Simulation summary

| compound | space group | case | functional | result |
|---|---|---|---|---|
| Pb5Bi4Sn2Te13 | P-1 | temperature: 600, bands: hse06, carriers: electrons, doping: 19 | strained cells' stresses (r2SCAN) | P-wave modulus (AMSET input) 54 GPa |
| KAlTe₂ | No. 140 | - | r2SCAN+rVV10 | ρ 4.21 g/cm³; cohesive energy per atom 3.37 eV atom⁻¹ |